* ordered Zn0.5Cd0.5AsP [#1]: r2SCAN+rVV10 energy relative to the composition-weighted average of CdAsP and ZnAsP in their I212121 forms -3.974 meV atom⁻¹